First-principles data

amorphous InGaZnO4 of low density (5.24 g/cm³), In atom (bonded to 4 O; to 5 O without the defect; 2.39 Å from the defect) at an O vacancy (charge +2; the missing O was bonded to 2 In and 2 Zn; nearest metals In at 2.4 Å, Zn at 2.4 Å, Zn at 2.5 Å, In at 2.7 Å and Ga at 3.4 Å) by DFT (r2SCAN) (remark: not checked against measurements; a learned potential made the glass; without the cell's charged background, about 0.2 eV higher per unit of positive charge; with the core hole its sign may differ) -> In 1s binding energy shift without final-state effects, relative to the In average in the defect-free film 0.45 eV, initial-state In 1s core-level shift (CLS) from the same atom's binding energy in the pristine structure 0.52 eV